Formula & Space group & Functional & Remark & Energy of mixing from Ga2AlTe3 and In2AlTe3 in the C2/m structure [meV/atom] \\
\hline
InGa$_{3}$Al$_{2}$Te$_{6}$ & Cm & PBEsol+D3(BJ) & doubtful: it includes the strain energy of another functional's geometry & -0.409 \\